DFT results

## trigonal Te (No. 152), (0001) surface, 6.0 Å film
DFT-LDA results
surface energy: 0.30 J/m²

## monoclinic In3Ga2AlP6 (No. 5), (100) surface, 12.0 Å film
SevenNet-l3i5 (machine-learned potential) results
surface energy: 0.62 J/m²

## MnP-type NiGe, (001) surface, 5.7 Å film
DFT (PBEsol) results
surface energy: 1.61 J/m²

## orthorhombic Nb2CN (No. 59), (001) surface, 12.5 Å film
DFT (PBE) results
remark: doubtful: it includes the strain energy of another functional's geometry
surface energy: 1.94 J/m²

## β-Si3N4, (0001) surface, 7.3 Å film
non-SCC DFTB (tight binding) results
surface energy: 1.63 J/m²
experiment: Si3N4 (phase not stated): mean surface energy 1.8 J/m² (clean powder surface)

## orthorhombic Cr3B4 (No. 71), (100) surface, 4.4 Å film
DFT-LDA results
remark: doubtful: it includes the strain energy of another functional's geometry
surface energy: 4.39 J/m²

## PdNiGeSi (Pmn21), (100) surface, 5.1 Å film
DFT (PBE) results
surface energy: 1.23 J/m²

## tetragonal RuIr (No. 123), (110) surface, 11.4 Å film
DFT (PBE) results
surface energy: 3.05 J/m²

## wurtzite CdS, (11-20) surface, 4.2 Å film
DFT (PBE) results
surface energy: 0.27 J/m²

## chalcopyrite CuAlSe2 (No. 122), (110) surface, 3.9 Å film
PBE+D3(BJ) results
remark: doubtful: it includes the strain energy of another functional's geometry
surface energy: 0.54 J/m²

## epsilon-CoSi, (001) surface, 6.6 Å film
LAK results
remark: doubtful: it includes the strain energy of another functional's geometry
surface energy: 1.91 J/m²

## beta-Y2Si2O7, (110) surface, 10.8 Å film
DFT (PBE) results
surface energy: 0.91 J/m²

## orthorhombic Pd2GaSb (No. 31), (100) surface, 5.6 Å film
DFT (PBEsol) results
surface energy: 1.17 J/m²

## rutile VO2, (100) surface, 11.3 Å film
DFT (PBEsol) results
surface energy: 0.69 J/m²

## tetragonal LaNiSi (No. 109), (110) surface, 4.4 Å film
DFT (PBEsol) results
remark: doubtful: it includes the strain energy of another functional's geometry
surface energy: 1.33 J/m²

## monoclinic CoNiGeSi (No. 4), (100) surface, 13.5 Å film
PET-OMat-S (machine-learned potential) results
surface energy: 1.09 J/m²

## trigonal In2AlAsSb2 (No. 156), (11-20) surface, 4.4 Å film
DFT (PBEsol) results
surface energy: 0.38 J/m²

## L10 CoPt (No. 123), (101) surface, 10.9 Å film
WC results
remark: doubtful: it includes the strain energy of another functional's geometry
surface energy: 2.04 J/m²

## monoclinic Al6As4SbP (No. 8), (010) surface, 12.3 Å film
DFT (PBE) results
surface energy: 0.71 J/m²

## V3GeN (Cmcm), (110) surface, 11.5 Å film
PET-OMAD-S (machine-learned potential) results
surface energy: 2.34 J/m²

## trigonal InScNBi (No. 156), (11-20) surface, 3.6 Å film
revPBE results
remark: doubtful: it includes the strain energy of another functional's geometry
surface energy: 0.02 J/m²

## monoclinic Nb2AsP (No. 7), (010) surface, 14.3 Å film
DFT (PBEsol) results
surface energy: 2.21 J/m²

## tetragonal Zr2Ag (No. 139), (001) surface, 6.0 Å film
DFT (PBEsol) results
surface energy: 2.43 J/m²

## tetragonal AlSb (No. 119), (100) surface, 10.9 Å film
DFT-LDA results
remark: doubtful: it includes the strain energy of another functional's geometry
surface energy: 0.59 J/m²